[HSE] Nb3MoRu (C2/c), V substituting for Mo, 1 in 6: mean density of states in a window of roughly ±0.4 eV centred on E_F = 0.339 states/eV per atom
[r²SCAN] In7N3P3As (Cm), Si_In center (site 1 of 7), with 14.3% silicon: mean density of states in a window of roughly ±0.4 eV centred on E_F = 0.159 states/eV per atom